First-principles data

Compound; Symmetry; System; Theory; Remark; Result
pristine α-Al₂O₃(0001); -; Nb atom (bonded to 5 Cl, and to 3 O of the surface) of intact adsorbed NbCl5, areal coverage of 0.73 per square nanometer; r2SCAN on r2SCAN+rVV10 geometries; at best metastable, as a reacted form is lower; Q_Bader of Nb (ground state) 2.50 e
a-InGaZnO (In:Ga:Zn = 1:4:1); -; "Ga atom (bonded to 5 O; 3.58 Å from the defect) at an O vacancy holding one H (charge -1; as H on metal; the missing O was bonded to 1 In, 2 Ga and 1 Zn; nearest metals Zn at 2.1 Å, In at 2.2 Å, Ga at 2.2 Å, Ga at 2.8 Å and Zn at 3.1 Å)"; r2SCAN meta-GGA; "not checked against measurements; a learned potential made the glass; it may ionize in a larger cell; metals trap two of the electrons, and in HSE06 such forms are almost never as stable as charge +1; without the cell's charged background, about 0.2 eV higher per unit of positive charge; with the core hole its sign may differ"; "Ga 1s XPS binding energy shift (initial-state approximation) referenced to the mean of all Ga sites in the defect-free film -0.05 eV; initial-state Ga 1s core-level binding energy shift relative to the same atom in the defect-free structure 0.02 eV"
wurtzite AlN; P63mc; Ca on Al's site next to Ti on Al's site, charge +1, spin 1/2, about C1 symmetry, nucleus: Ti with 4 N at 1.85 to 1.93 Å, part of the defect, 4.76 Å from the atom with the most spin; PBEsol on HSE06 geometries; transition-metal guests' couplings missed their lab check; "A_iso(⁴⁷Ti) 0.00 MHz; ⁴⁷Ti anisotropic hyperfine coupling b (A∥ = a + 2b) -0.03 MHz"
amorphous HfO₂ (6.7 OH per nm²) after substitution of Cl for OH at 0.8 per nm²; -; recoil ejection of HfCl from the surface, outward momentum normal to the surface imparted to the entire HfCl moiety, attached via 6 Hf–O bonds with its Hf lying 2.19 Å beneath the topmost atom, 1.19 nm² simulation cell, 0 K; HSE06 on r2SCAN geometries; "not checked against measurements; a learned potential made the glass"; E_removal (neutral HfCl to infinite separation, unrelaxed) 20.87 eV